- P21/c monoclinic phase of ZrO₂ with Te dopants occupying 12.5% of cation sites, stress-free, one quasi-random Zr28Te4O64 cell: PBEsol (remark: not checked against measurements) total energy relative to the ferroelectric orthorhombic phase (Pca21) -51.1 meV per formula unit
- non-polar orthorhombic (Pbcn) Hf0.5Zr0.5O2 with Sn on 6.25% of the cation sites, stress-free, one quasi-random Hf15Zr15Sn2O64 cell: r2SCAN+rVV10 (remark: not checked against measurements) total energy relative to the ferroelectric orthorhombic phase (Pca21) 62.2 meV per formula unit
- ZrO₂:Sc,F (Pbcn, Sc cation fraction 12.5%, F anion fraction 6.25%), stress-free, one quasi-random Zr28Sc4O60F4 cell: PBEsol (remark: not checked against measurements) total energy relative to the ferroelectric orthorhombic phase (Pca21) 105.0 meV per formula unit
- vacancy-compensated antipolar Pbca-Hf₀.₅Zr₀.₅O₂ (6.25 cation% Gd, 3.12 cation% Ti, 1.56% of O sites vacant), stress-free, one quasi-random Zr15Hf14Gd2TiO63 cell: PBEsol (remark: not checked against measurements) total energy relative to the ferroelectric orthorhombic phase (Pca21) -6.4 meV per formula unit
- HfO₂ in the tetragonal P42/nmc phase with 12.5% scandium and 12.5% niobium substitution on the cation sublattice, stress-free, one quasi-random Hf24Sc4Nb4O64 cell: r2SCAN+rVV10 (remark: this method missed its lab check) total energy relative to the ferroelectric orthorhombic phase (Pca21) 59.0 meV per formula unit
- monoclinic (P21/c) Hf0.5Zr0.5O2 with Lu on 18.8% of the cation sites and compensating vacancies on 4.69% of the O sites, stress-free, one quasi-random Hf13Zr13Lu6O61 cell: r²SCAN (remark: not checked against measurements; the polar phase is strongly distorted; the monoclinic phase is strongly distorted) total energy relative to the ferroelectric orthorhombic phase (Pca21) -33.1 meV per formula unit
- antipolar orthorhombic (Pbca) Hf0.5Zr0.5O2 with Y on 12.5% of the cation sites, Ge on 6.25% of the cation sites and compensating vacancies on 3.12% of the O sites, stress-free, one quasi-random Hf13Zr13Y4Ge2O62 cell: PBEsol (remark: not checked against measurements) total energy relative to the ferroelectric orthorhombic phase (Pca21) 3.8 meV per formula unit
- monoclinic (P21/c) ZrO2 with Dy on 18.8% of the cation sites and compensating vacancies on 4.69% of the O sites, stress-free, one quasi-random Zr26Dy6O61 cell: r2SCAN+rVV10 (remark: not checked against measurements; the polar phase is strongly distorted; a more distorted form of the stress-free polar phase is lower) total energy relative to the ferroelectric orthorhombic phase (Pca21) -6.9 meV per formula unit
- P21/c monoclinic phase of ZrO₂ with Y dopants on 6.25% of cation sites and Ta co-dopants on 6.25%, stress-free, one quasi-random Zr28Y2Ta2O64 cell: HSE06 on r2SCAN+rVV10 geometries (remark: not checked against measurements) total energy relative to the ferroelectric orthorhombic phase (Pca21) -55.5 meV per formula unit
- P42/nmc tetragonal HfO₂ containing 25% cerium on the metal sites, stress-free, one quasi-random Hf24Ce8O64 cell: r2SCAN+rVV10 (remark: this method missed its lab check; the tetragonal cell is distorted, and is tetragonal only on average) total energy relative to the ferroelectric orthorhombic phase (Pca21) 14.8 meV per formula unit
- non-polar orthorhombic (Pbcn) Hf0.5Zr0.5O2 with Gd on 6.25% of the cation sites and Ta on 6.25% of the cation sites, stress-free, one quasi-random Hf14Zr14Gd2Ta2O64 cell: PBEsol (remark: not checked against measurements) total energy relative to the ferroelectric orthorhombic phase (Pca21) 77.3 meV per formula unit
- antipolar orthorhombic (Pbca) HfO2 with Pb on 6.25% of the cation sites and compensating vacancies on 3.12% of the O sites, stress-free, one quasi-random Hf30Pb2O62 cell: r2SCAN+rVV10 (remark: not checked against measurements) total energy relative to the ferroelectric orthorhombic phase (Pca21) -19.4 meV per formula unit
- yttrium and gallium co-doped monoclinic Hf₀.₅Zr₀.₅O₂ (P21/c) on 6.25% and 6.25% of cation sites respectively, with 3.12% of O sites vacant for charge compensation, stress-free, one quasi-random Hf14Zr14Y2Ga2O62 cell: r2SCAN+rVV10 (remark: not checked against measurements) total energy relative to the ferroelectric orthorhombic phase (Pca21) -21.9 meV per formula unit
- In-doped Pbcn HfO₂ (6.25 cat.% In) with compensating O vacancies on 1.56% of O sites, stress-free, one quasi-random Hf30In2O63 cell: r2SCAN+rVV10 (remark: not checked against measurements) total energy relative to the ferroelectric orthorhombic phase (Pca21) 76.6 meV per formula unit
- non-polar orthorhombic (Pbcn) HfO2 with Sn on 12.5% of the cation sites, stress-free, one quasi-random Hf28Sn4O64 cell: r2SCAN+rVV10 (remark: not checked against measurements) total energy relative to the ferroelectric orthorhombic phase (Pca21) 19.4 meV per formula unit
- antipolar Pbca-ZrO₂ with 3.12% of the host cations replaced by cerium, stress-free, one quasi-random Zr31CeO64 cell: r2SCAN+rVV10 (remark: not checked against measurements) total energy relative to the ferroelectric orthorhombic phase (Pca21) -12.4 meV per formula unit